First-principles data

[BLYP] tetragonal Y4ZnAl3 [P4/mmm]: average DOS within approximately ±0.2 eV of the Fermi level = 0.555 states/eV per atom
[DFT (PBEsol)] rhombohedral LaAuGa2 [R-3m], +1.5% biaxial strain in the (0001) plane: average DOS within approximately ±0.2 eV of the Fermi level = 0.469 states/eV per atom, average Fermi velocity = 5.305 10⁵ m/s, strain energy = 4.720 meV/atom, mean in-plane stress σ∥ (positive = tensile) = 2.406 GPa
[vdW-DF-cx] tetragonal Hf4GaSi [I422]: average DOS within approximately ±0.2 eV of the Fermi level = 0.712 states/eV per atom
[HSE12s] tetragonal CaLaRu2Sn2 [P4mm], +3% biaxial strain in the (001) plane: average DOS within approximately ±0.2 eV of the Fermi level = 0.433 states/eV per atom, strain energy = 25.39 meV/atom, mean in-plane stress σ∥ (positive = tensile) = 5.423 GPa